First-principles data

With r²SCAN+rVV10, we obtain for the band of the bend of OH bonded to Si (mixed with the Si-O stretch of OH bonded to Si; motion of the slab's own bonds; the 3rd highest in wavenumber of 3 such; 3 modes per cell) at the reacting site after the step O-H* + RuCpEt(CO)2 → O-Ru(C5H5)(CO)2* + C2H6 on α-cristobalite SiO2(101) with 4.9 single silanols per nm² (1.6 nm² cell) (remark: not checked against measurements; the product may have lower forms) an absolute IR intensity A per cell (E-field perpendicular to the surface) of 6.3 km/mol.